| Formula | Space group | Case | Functional | Remark | Result |
|---|---|---|---|---|---|
| GaAlNAs | P3m1 | - | r²SCAN+SOC | - | density of states within about 0.4 eV of the Fermi energy 0.108 states/eV per atom |
| Li2AuGa | F-43m, no. 216 | silicon replacing gallium (Si_Ga), 1 in 8 | GGA-PBEsol | - | density of states within about 0.4 eV of the Fermi energy 0.295 states/eV per atom |
| CaMnSi | P4/nmm, no. 129 | neutral silicon-on-manganese antisite (Si_Mn), 24-atom cell | r²SCAN+rVV10 | - | density of states within about 0.4 eV of the Fermi energy 0.573 states/eV per atom; electron spin polarization in an energy window around E_F -24.55 %; net spin magnetic moment per cell 18.8 μB; largest atomic spin magnetic moment 3.303 μB |
| Au5Cd8 | I-43m | Zn substituting for Au (13-fold site), 1 in 10 | r²SCAN | doubtful | density of states within about 0.4 eV of the Fermi energy 0.154 states/eV per atom |
| Pt2S2SeTe | Pm | neutral Te interstitial, 24-atom cell | PBE+D3(BJ) | doubtful: the k-mesh, or the interpolation on it, may be too coarse | density of states within about 0.4 eV of the Fermi energy 0.319 states/eV per atom |
| TaWSe4 | P-3m1, no. 164 | arsenic replacing selenium (As_Se) (site 4 of 4), 1 in 24 | r²SCAN+rVV10 | - | density of states within about 0.4 eV of the Fermi energy 0.348 states/eV per atom |
| epsilon-FeSi-type NiSi | - | aluminum replacing nickel (Al_Ni), 12.5% Al | GGA-PBEsol | - | density of states within about 0.4 eV of the Fermi energy 0.437 states/eV per atom |
| CoCuAl2 | Cmmm, no. 65 | - | DFT-LDA | doubtful | density of states within about 0.4 eV of the Fermi energy 0.605 states/eV per atom |
| TaWMo2P4 | Pmm2, no. 25 | arsenic replacing phosphorus (As_P) (next to 2 Mo and 4 W), under -0.8% of biaxial strain in the (001) plane (on the ordered crystal's own axes), 6.25% As | rev-vdW-DF2 | - | density of states within about 0.4 eV of the Fermi energy 0.378 states/eV per atom |
| Mg14HfSn | Amm2, no. 38 | neutral oxygen interstitial (O_i), 32-atom cell | GGA-PBE | - | density of states within about 0.4 eV of the Fermi energy 0.459 states/eV per atom |
| Pd | - | neutral lattice vacancy (Vac_Pd), 27-atom cell | GGA-PBEsol | doubtful | density of states within about 0.4 eV of the Fermi energy 1.573 states/eV per atom |
| Si4GeSn3 | P2, no. 3 | arsenic replacing tin (As_Sn) (next to 2 Si and 2 Sn), 8.33% As | GGA-PBE | doubtful | density of states within about 0.4 eV of the Fermi energy 0.140 states/eV per atom |
| Pd3Pt3Si2Ge | Pm, no. 6 | - | r²SCAN | - | density of states within about 0.4 eV of the Fermi energy 0.194 states/eV per atom; energy of mixing ΔE_mix (reference states: PdPtGe and PdPtSi, both in space group P1) -10.72 meV per atom |
| 1T-PtSe2 | P-3m1 | neutral Se-on-Pt antisite, under +1.5% of biaxial strain in the (0001) plane, 27-atom cell | GGA-PBE | doubtful: the average over energy may be far from the value at the Fermi level itself, and can even change the other way | density of states within about 0.4 eV of the Fermi energy 0.344 states/eV per atom |
| Si4Ge3C | P-43m, no. 215 | aluminum replacing silicon (Al_Si), 12.5% Al | GGA-PBEsol | - | density of states within about 0.4 eV of the Fermi energy 0.216 states/eV per atom |
| LiPdAl2 | Fm-3m | - | r²SCAN | - | density of states within about 0.4 eV of the Fermi energy 0.203 states/eV per atom |
| PtNi3Si4 | Pm, no. 6 | cobalt replacing nickel (Co_Ni) (site 2 of 3), under -1.2% of biaxial strain in the (010) plane (on the ordered crystal's own axes), 8.33% Co | GGA-PBE | - | density of states within about 0.4 eV of the Fermi energy 0.299 states/eV per atom |
| A15 Cr3Si | - | aluminum replacing silicon (Al_Si), 1 in 8 | LAK | - | density of states within about 0.4 eV of the Fermi energy 0.632 states/eV per atom |
| AcH2 | Fm-3m | - | AM05 | - | density of states within about 0.4 eV of the Fermi energy 0.296 states/eV per atom |
| Ti2HfCN2 | P3m1, no. 156 | - | r²SCAN | - | density of states within about 0.4 eV of the Fermi energy 0.348 states/eV per atom |
| BaSr3 | Fm-3m | - | GGA-PBEsol | - | density of states within about 0.4 eV of the Fermi energy 1.371 states/eV per atom; shear modulus (VRH average) 6.56 GPa; polycrystalline Young's modulus (Hill) 16.64 GPa; enthalpy of mixing ΔH_mix with respect to pure Im-3m strontium and Im-3m barium 3.778 meV per atom; VRH Poisson's ratio 0.269 |
| Ta2NbC3 | P-3m1, no. 164 | tin replacing niobium (Sn_Nb), 1 in 4 | DFT-LDA | - | density of states within about 0.4 eV of the Fermi energy 0.342 states/eV per atom |
| TiTa2NbAl12 | Pmmm, no. 47 | neutral niobium-on-aluminum antisite (Nb_Al) (site 5 of 6), 32-atom cell | AM05 | - | density of states within about 0.4 eV of the Fermi energy 0.314 states/eV per atom |
| Sn2GeSi | P3m1, no. 156 | neutral germanium-on-silicon antisite (Ge_Si) (next to 1 Ge and 3 Sn), 32-atom cell | DFT-LDA | - | density of states within about 0.4 eV of the Fermi energy 0.148 states/eV per atom |